Computed values

V_O near the orthorhombic Hf₀.₅Zr₀.₅O₂(100)/amorphous Al₂O₃ interface, 2.9 Å into the amorphous Al2O3 from interface 2, at a site bonded to 3 Al / DFT-HSE06 (remark: one site in one model; shallow levels aren't counted; a lower structure may be missing) / stable charge with the Fermi level at the VBM of orthorhombic Hf0.5Zr0.5O2 2 e / stable charge with the Fermi level at the CBM of orthorhombic Hf0.5Zr0.5O2 0.00 e